K6Pt3Ge2C16N18 [P1], far pair by HSE06 hybrid DFT -> closest separation of the Ge atom pair 3.182 Å
monoclinic Nb₉Pd₂₅Ge₂ [C2], far configuration by r2SCAN meta-GGA -> closest separation of the Ge atom pair 4.789 Å
monoclinic In₃Ga₂AlGeSb₅ [C2], dopants close together by r2SCAN meta-GGA -> closest separation of the Ge atom pair 4.120 Å
triclinic Co₇Al₁₁Ge [P-1], far configuration by r2SCAN meta-GGA -> closest separation of the Ge atom pair 3.720 Å